Simulation summary

formula; symmetry; theory; rigidity modulus [GPa]; tensile modulus [GPa]
trigonal Na₂Sr₇O₈; P-3m1; r2SCAN+rVV10; 56; 140
rhombohedral MgVS₂; R-3m; r2SCAN+rVV10; 60; 147
ThCo; Cmcm; r2SCAN+rVV10; 23; 65
cubic Hf₂IrZn; Fm-3m; DFT-r2SCAN; 37; 102
tetragonal Mg₈MoCd₇Sn₁₆As₃₂; P-4; r2SCAN+rVV10; 24; 64
triclinic Co₅Ni₂Pt₅; P-1; DFT-r2SCAN; 97; 253
monoclinic Y₇Cu₁₆TaO₃₂; C2; r2SCAN+U; 74; 195
trigonal Co₂GaGe₂; P-3m1; DFT-r2SCAN; 65.5; 172